At the r²SCAN+rVV10 with HSE06 band edges level, S on the Bi site in Bi4In2S9 (P-3c1) (4d position, fractional coordinates 1/3, 2/3, 0.31) (remark: further charges may be stable) shows a charge-state transition level (+/−) referenced to the VBM of 0.46 eV and a charge-state transition level (+/−) under the CBM of 0.79 eV. At the r²SCAN+rVV10 level, the (101) surface of Cs2TlBr5 (Pnma) (ending in 2 Br over Cs, TlBr (out of CsTlBr), Cs (out of CsTlBr), Br and 2 Br) shows an outward displacement of the outermost Br atoms relative to the slab centre of 0.01 Å. At the DFT-r2SCAN level, the Al12W(110) surface (Im-3) (terminated by 2 Al over 2 Al and 2 Al) shows a WF of 4.68 eV. At the r²SCAN with HSE06 band edges level, a N atom occupying a S lattice site in Cu2MgS4Si (Pmn21) (2a site (0, 0.7, 0.34), most favorable growth conditions for the defect) (remark: further charges may be stable) shows a ΔHf (EF = E_VBM + Eg/2) of 1.68 eV.